Computed values

We ran DFT (LDA) on AuNiO2 (space group P63/mmc) (+3% uniaxial strain along [1-100], other dimensions held) and found that its magnetization M is 0.14 Bohr magnetons per atom.

We ran DFT (r2SCAN) on Cu2FeNiO4 (space group P2/c) and found that its magnetization M is 0.75 Bohr magnetons per atom.

In experiments on PdFe (disordered fcc, Fm-3m), the saturation moment per atom is 1.5 μB (298 K, atomically disordered). When PdFe (space group C2/m) is calculated with DFT (r2SCAN), the magnetization M is 1.68 Bohr magnetons per atom.

We ran DFT (PBEsol) on Co₂OTe (space group P3m1) (+1.2% uniaxial strain along [11-20]) and found that its magnetization M is 0.65 Bohr magnetons per atom.

When RuCo (space group Pm) is calculated with RPBE, the magnetization M is 0.46 Bohr magnetons per atom.

When LaSb2FeO6 (space group R3) is calculated with SCAN, the magnetization M is 0.50 Bohr magnetons per atom.

When VAsBr (space group Cmmm) (at 4 GPa) is calculated with DFT (PBE), the magnetization M is 0.00 Bohr magnetons per atom.

When V₄AlTe₈ (space group F4̄3m) is calculated with DFT (r2SCAN), the magnetization M is 0.54 Bohr magnetons per atom.